polar orthorhombic HfO$_2$ (space group Pca2$_1$), (Sc$_{\mathrm{Hf}}$ + Si$_{\mathrm{Hf}}$) complex, -2 charge state, S = 1/2, symmetry close to C1 | PBEsol on HSE06 geometries (remark: the electron may be partly the host's own) | total spin-up minus spin-down population of the Hf atoms 0.07 electrons | total spin-up minus spin-down population of the O atoms 0.36 electrons | total spin-up minus spin-down population of the Sc atoms 0.01 electrons | total spin-up minus spin-down population of the Si atoms 0.56 electrons